{"formula": "V3Cr3Ga2", "sg": "R32", "case": "(01-12) surface, ending in VCr over VCr and 2 Ga", "xc": "r2SCAN", "work function Φ [eV]": 4.26}
{"formula": "monoclinic HfO2", "sg": "P21/c", "case": "Al on Hf's site next to Ba on Hf's site", "xc": "r2SCAN", "pair binding energy (positive means attraction) for (Al_Hf–Ba_Hf)³⁻ formed from Al_Hf⁻ + Ba_Hf²⁻ [eV]": 0.60}
{"formula": "chalcopyrite ZnSnN2", "sg": "I-42d", "case": "Sn on Zn's site", "xc": "r²SCAN with HSE06 band edges", "remark": "further charges may be stable", "(2+/+) charge transition level above the VBM [eV]": 1.14, "(2+/+) charge transition level below the CBM [eV]": 0.03, "(+/0) charge transition level below the CBM [eV]": 0.01}
{"formula": "As₃Ge₂Mg₂P(100)", "sg": "C2", "case": "half a layer of As termination above MgGe, from the bulk band edges", "xc": "HSE06", "ionisation energy [eV]": 5.56}
{"formula": "SeTe₃Zn₄", "sg": "P4̄3m", "case": "nitrogen dopant on a tellurium site", "xc": "HSE06", "(0/-) charge transition level above the VBM [eV]": 0.08, "(0/-) charge transition level below the CBM [eV]": 2.00}
{"formula": "Sr2ZnMoO6", "sg": "I4/m", "case": "Mo vacancy", "xc": "HSE06", "(4+/3+) charge transition level above the VBM [eV]": 0.36, "(4+/3+) charge transition level below the CBM [eV]": 3.28, "(2-/6-) charge transition level above the VBM [eV]": 2.33, "(2-/6-) charge transition level below the CBM [eV]": 1.31}
{"formula": "zinc-blende beryllium sulfide", "case": "gallium dopant on a beryllium site", "xc": "r²SCAN with HSE06 band edges", "remark": "further charges may be stable", "unpaired electron count at charge +1": 0.00, "unpaired electron count at charge 0": 1}
{"formula": "β-gallium oxide", "case": "sulfur-gallium pair (S_O–Gaᵢ)", "xc": "PBE0", "remark": "S_O–Ga_i(+7) may not be converged; S_O–Ga_i(+5) may not be converged", "(7+/5+) charge transition level above the VBM [eV]": 0.80}